Simulation summary

Within optB88-vdW//rev-vdW-DF2, the reaction cyclo[CH(SiH2)CHCHCHCH]* → cyclo[CH(SiH)CHCHCHCH]* + H* on Si-terminated ZrSi2(021) (axes c < a < b) (remark: not checked against measurements) is found to have an energy change of the surface reaction, each species adsorbed on its own of -0.23 eV.
Within HSE06-D3(BJ)//r²SCAN+rVV10, the etch step (*Si)SiCl3 + Cl2(g) → *SiCl + SiCl4(g) (Cl2 breaking the last Si-Si back bond; once the site has reacted with 2 Cl2) on Si$_{0.5}$Ge$_{0.5}$(100)-(2×1), with one Cl on each dimer atom (periodic surface cell, 1.22 nm² in area) (remark: not checked against measurements; includes the strain of a crowded layer; one random arrangement of the alloy) is found to have an energy of reaction between the separated reactants and the separated products of -4.26 eV.
Within optB88-vdW//rev-vdW-DF2, CHCHCHCCCHO* dissociation into CHCCCHO* and C$_{2}$H$_{2}$* on Mo(110) (remark: not checked against measurements) is found to have an energy change of the surface reaction, each species adsorbed on its own of -0.84 eV.
CH$_{3}$N(CH)NH$_{2}$* dissociation into CH$_{3}$NCH* and NH$_{2}$* on Ru(0001) was studied in rev-vdW-DF2 (remark: not checked against measurements), where its energy change of the surface reaction, each species adsorbed on its own equals -1.66 eV.
Within rev-vdW-DF2, the reaction Al(EtCp)Cl2* → Al(EtCp)Cl* + Cl* on Al/Ir-terminated IrAl(110) (remark: this method puts whole depositions too far uphill) is found to have an energy change of the surface reaction, each species adsorbed on its own of 0.04 eV.
The reaction O-H* + WF6 → O-WF5* + HF on Cu2O(100) with 5.6 bridging OH per nm² (a model of copper's native oxide) (1.43 nm² cell) was studied in HSE06-D3(BJ)//r²SCAN+rVV10 (remark: not checked against measurements), where its ΔE, separated reactants → adsorbed products equals -1.47 eV, its E(separated products) − E(separated reactants) equals -0.92 eV and its ΔE$_{des}$ (gaseous product) equals 0.55 eV.
The reaction Si-O + CH3OH → Si-OCH3 + H-O of one molecule with one Si-O bond in amorphous SiO2 (at one 1.63 Å bond picked as typical, with the attacked Si bonded to 4 O, and the leaving O to 2 Si at an angle of 126° to the bond) was studied in r²SCAN on r²SCAN+rVV10 geometries (remark: the same calculation in r2SCAN+rVV10 missed its lab check on reaction energies; a learned potential made the glass), where its Δ$_{r}$E relative to the infinitely separated molecule and glass, negative if exoergic equals 1.11 eV.
The reaction Br* + H* → HBr(g) (recombinative desorption) at two neighbouring atoms of a step's edge (Si-Br and Si-H) on stepped 4H-SiC(000$\bar{1}$) surface with bilayer steps, H-terminated except at the reaction site (slab model with a 2.62 nm² lateral cell) was studied in rev-vdW-DF2//r²SCAN+rVV10 (remark: not checked against measurements), where its energy of reaction to the adsorbed products (desorption not included) equals 3.74 eV.